Simulation summary

## vapor-phase ligand metathesis of HfI4 with AlCl3 giving HfClI3 and AlCl2I
collision-limit rate theory on ωB97M-V//ωB97X-D3(BJ) results
remark: not checked against measurements; no saddle was found, and the real rate may be far lower
log10 of an upper bound on the rate constant in cm³ molecule⁻¹ s⁻¹ (100 °C, high-pressure limit): -9.7
log10 of an upper bound on the rate constant in cm³ molecule⁻¹ s⁻¹ (200 °C, high-pressure limit): -9.6
log10 of an upper bound on the rate constant in cm³ molecule⁻¹ s⁻¹ (300 °C, high-pressure limit): -9.6
log10 of an upper bound on the rate constant in cm³ molecule⁻¹ s⁻¹ (400 °C, high-pressure limit): -9.6

## α-Ti [P63/mmc], Ti migration by the vacancy mechanism, path: a nearest-neighbour hop in the basal plane
DFT-PBEsol results
remark: this method missed its lab check
lowest principal value of the saddle's elastic dipole less the ground state's orientation average (positive if it expands the crystal): -6.7 eV
middle principal value of the saddle's elastic dipole less the ground state's orientation average (positive if it expands the crystal): -1.3 eV
highest principal value of the saddle's elastic dipole less the ground state's orientation average (positive if it expands the crystal): 4.0 eV

## Al(N(CH3)2)3* decomposition to Al(N(CH3)2)2* and N(CH3)2* on the Al/Ir-terminated (110) surface of IrAl
harmonic transition-state theory on optB88-vdW//rev-vdW-DF2 results
remark: the same calculation in rev-vdW-DF2 missed its lab check on barriers
log10 of the forward rate constant in s⁻¹ (200 °C): 1.8
log10 of the forward rate constant in s⁻¹ (300 °C): 3.6
log10 of the forward rate constant in s⁻¹ (400 °C): 4.9
log10 of the backward rate constant in s⁻¹ (300 °C, per site at unit coverages): 4.1
log10 of the reaction probability per collision from the gas (300 °C): 0.0

## wurtzite ZnO with 25% Mg on the cation sublattice, the Mg atoms occupying only every other basal plane, Zn36Mg12O48 supercell, zero stress
r2SCAN+rVV10 results
remark: not checked against measurements
static permittivity perpendicular to c (at fixed strain): 7.66
static permittivity along c (at fixed strain): 8.42

## gaseous CO2, 10 Pa in N2 diluent (100 Pa)
unimolecular rate theory on r2SCAN-D4//PBE0-D3(BJ) results
remark: the same calculation in ωB97M-V missed its lab check on main-group rates; the fastest channel needs a change of spin, so may be far slower
log10 of an upper bound on the total one-step unimolecular decomposition rate in s⁻¹ (100 °C): -68.5
log10 of an upper bound on the total one-step unimolecular decomposition rate in s⁻¹ (200 °C): -51.8
log10 of an upper bound on the total one-step unimolecular decomposition rate in s⁻¹ (300 °C): -41.0
log10 of an upper bound on the total one-step unimolecular decomposition rate in s⁻¹ (400 °C): -33.4

## phosphorus–krypton neutral-atom pair in isolation, most stable electronic state found, E = 0 for the dissociated atoms
scalar-relativistic CCSD(T) results
remark: not checked against measurements
interaction energy (0.2 Å apart): 10138.0 eV
interaction energy (0.25 Å apart): 6262.2 eV
interaction energy (0.3 Å apart): 4069.7 eV
interaction energy (0.35 Å apart): 2786.0 eV
interaction energy (0.4 Å apart): 1998.9 eV
interaction energy (0.45 Å apart): 1485.6 eV

## amorphous ternary oxide containing indium and gallium in a mole ratio of 2 to 1, In atom (with a share of the trapped electrons; neighbours O at 2.10, 2.15, 2.25 and 2.27 Å; nearest metal Ga at 2.60 Å; 4.53 Å from the defect) at interstitial H (charge -1; as a hydroxyl; nearest metals Ga at 2.4 Å, In at 2.7 Å, In at 2.8 Å, In at 2.8 Å and In at 3.2 Å)
HSE06 ΔSCF on r2SCAN geometries results
remark: not checked against measurements; a learned potential made the glass; it may ionize in a larger cell; metals trap two of the electrons, and in HSE06 such forms are almost never as stable as charge +1; without the cell's charged background, about 0.2 eV higher per unit of positive charge
core-level In 3d binding-energy shift (relative to its element's mean in the defect-free film): -0.62 eV

## a 4-layer stack of H-MoTe2 in AbA BcB AbA BaB stacking, sites lettered from the bottom, anions in capitals
optB86b-vdW results
remark: not checked against measurements
valence band maximum relative to the vacuum above: -4.937 eV
conduction band minimum relative to the vacuum above: -4.090 eV